[SevenNet-l3i5 (machine-learned potential)] C₂SeSnZr₄ (P-6m2), -1.5% isotropic strain within the (0001) plane: energy relative to the unstrained cell = 5.704 meV/atom, mean in-plane stress, positive in tension = -3.599 GPa
[rev-vdW-DF2] Sb₂Se₂Te (R3m), applied [11-20]–[1-100] shear of +2.25%: energy relative to the unstrained cell = 1.407 meV/atom, shear stress = 0.694 GPa
[r2SCAN+rVV10] massicot (plumbous oxide), +3.6% isotropic strain within the (100) plane (remark: doubtful: two programs disagree under rev-vdW-DF2): energy relative to the unstrained cell = 13.63 meV/atom
[TM] OS₂Sc₂ (P4/nmm), +3.6% (001) biaxial strain, out-of-plane dimension fixed: energy relative to the unstrained cell = 30.39 meV/atom, mean in-plane stress, positive in tension = 7.590 GPa
[DFT (r2SCAN)] Hg₂Mg₃STe₄ (R3m), ε = +3% along [1-100], all other strain components zero: energy relative to the unstrained cell = 5.650 meV/atom, uniaxial stress, positive in tension = 1.837 GPa
[CHGNet 0.3.0 (machine-learned potential)] Fe₄MnV₅ (P4/mmm), -1.5% isotropic strain within the (001) plane: energy relative to the unstrained cell = 3.204 meV/atom, mean in-plane stress, positive in tension = -3.010 GPa
[PET-OMat-S (machine-learned potential)] MgTa₂O₆ (magnesium ditantalate) (P4₂/mnm), uniaxial strain ε = +1.5% along [110]: energy relative to the unstrained cell = 2.713 meV/atom, uniaxial stress, positive in tension = 4.871 GPa
[EAM (force field)] AlMg₂Ni₂ (Immm), applied [001]–[100] shear of +2.25% (remark: doubtful: it relaxed to a cell whose proportions differ from the given one's by over 8%): energy relative to the unstrained cell = 0.396 meV/atom, shear stress = 0.319 GPa
[PET-OMat-S (machine-learned potential)] HgSSe₃Zn₃ (Cm), -1.2% isotropic strain within the (001) plane: energy relative to the unstrained cell = 1.767 meV/atom, mean in-plane stress, positive in tension = -0.978 GPa
[PET-OMat-S (machine-learned potential)] Fe₅Sn (P-3m1), -4.5% (0001) biaxial strain, out-of-plane dimension fixed: energy relative to the unstrained cell = 48.56 meV/atom, mean in-plane stress, positive in tension = -12.95 GPa
[DFT (r2SCAN)] La₃LuO₉Sc₂ (P3m1), -1% isotropic strain within the (0001) plane: energy relative to the unstrained cell = 2.519 meV/atom, mean in-plane stress, positive in tension = -2.679 GPa
[EAM (force field)] Mo₆Ta₂W (C2/m), uniaxial strain ε = +1% along [001]: energy relative to the unstrained cell = 1.468 meV/atom, uniaxial stress, positive in tension = 2.916 GPa
[r2SCAN+D3(BJ)] Sn3S2Te4 (P3m1), +1.5% uniaxial strain along [11-20] (remark: doubtful): energy relative to the unstrained cell = 1.166 meV/atom
[r2SCAN+D3(BJ)] α-perfluoromethane, +1.5% (001) biaxial strain, out-of-plane dimension fixed: energy relative to the unstrained cell = 0.279 meV/atom, mean in-plane stress, positive in tension = 0.223 GPa
[DFT (r2SCAN)] Cr₂C (dichromium carbide) (Fddd), -3% isotropic strain within the (001) plane (remark: doubtful): energy relative to the unstrained cell = 34.73 meV/atom
[SevenNet-l3i5+D3(BJ) (machine-learned potential)] ordered HgS₀.₂₅Te₀.₇₅ (P-43m), -1.5% isotropic strain within the (001) plane: energy relative to the unstrained cell = 1.098 meV/atom, mean in-plane stress, positive in tension = -0.357 GPa
[DFT (PBEsol)] BiIn₄P₂Sb (Pmm2), uniaxial strain ε = -1.5% along [100] (remark: doubtful: the k-mesh, or the interpolation on it, may be too coarse): energy relative to the unstrained cell = 1.458 meV/atom, uniaxial stress, positive in tension = -0.825 GPa
[PET-OMat-S (machine-learned potential)] A15 Nb₃Si, -2.25% (001) biaxial strain, out-of-plane dimension fixed: energy relative to the unstrained cell = 21.04 meV/atom, mean in-plane stress, positive in tension = -9.595 GPa
[rVV10] In2AsP (P4/mmm), +0.75% shear strain between [001] and [110] (remark: doubtful: the k-mesh, or the interpolation on it, may be too coarse): energy relative to the unstrained cell = 0.081 meV/atom, shear stress = 0.162 GPa
[HSEsol] Al₈Cu (I4/mmm), +2% (001) biaxial strain, out-of-plane dimension fixed (remark: doubtful): energy relative to the unstrained cell = 8.915 meV/atom
[DFT (PBEsol)] AgAl₅Cu₂Ni₂ (C2/m), +2.4% isotropic strain within the (010) plane (remark: doubtful): energy relative to the unstrained cell = 11.05 meV/atom
[MACE-MPA-0 (machine-learned potential)] EuGe₃Pt (I4mm), applied [100]–[001] shear of +2.25%: energy relative to the unstrained cell = 1.277 meV/atom, shear stress = 0.878 GPa
[rev-vdW-DF2] AlGa₇S₃Se₅ (P3m1), +0.75% isotropic strain within the (0001) plane: energy relative to the unstrained cell = 0.725 meV/atom, mean in-plane stress, positive in tension = 0.837 GPa
[PET-OMat-S (machine-learned potential)] Ir₂MnTa (Pmmm), -0.75% isotropic strain within the (001) plane (remark: not the ground state): energy relative to the unstrained cell = 2.173 meV/atom, mean in-plane stress, positive in tension = -3.205 GPa
[PET-MAD-S 1.6 (machine-learned potential)] RhTi₅ (C2/m), applied [001]–[010] shear of +1.12%: energy relative to the unstrained cell = 0.392 meV/atom, shear stress = 0.719 GPa
[DFT (r2SCAN)] Au₄Ba₂GaZn₃ (P-4m2), +3% isotropic strain within the (001) plane (remark: doubtful): energy relative to the unstrained cell = 7.539 meV/atom
[Tersoff (force field)] GeSi₅ (C222), +3% isotropic strain within the (001) plane: energy relative to the unstrained cell = 15.81 meV/atom, mean in-plane stress, positive in tension = 4.035 GPa
[PET-OMat-S (machine-learned potential)] Al₂Ga₂N₃P (Cm), ε = +2% along [001], all other strain components zero: energy relative to the unstrained cell = 3.558 meV/atom, uniaxial stress, positive in tension = 4.193 GPa
[r2SCAN+D3(BJ)] C₂H₆Hg (P2₁/c), applied [001]–[010] shear of +3.38%: energy relative to the unstrained cell = 0.242 meV/atom, shear stress = 0.212 GPa
[SevenNet-l3i5 (machine-learned potential)] AgC₂N₃ (silver(I) dicyanamide) (Pnma), -3% isotropic strain within the (001) plane (remark: doubtful: it relaxed to a cell whose proportions differ from the given one's by over 8%): energy relative to the unstrained cell = 1.603 meV/atom, mean in-plane stress, positive in tension = -0.483 GPa
[PET-OMat-S (machine-learned potential)] Cu₃Ga₂Ni₃ (Pmmm), +1.5% isotropic strain within the (010) plane: energy relative to the unstrained cell = 3.006 meV/atom, mean in-plane stress, positive in tension = 2.622 GPa
[PET-OMat-S (machine-learned potential)] H₂O₅V₂ (C2/m), -2.4% isotropic strain within the (001) plane: energy relative to the unstrained cell = 10.16 meV/atom, mean in-plane stress, positive in tension = -6.309 GPa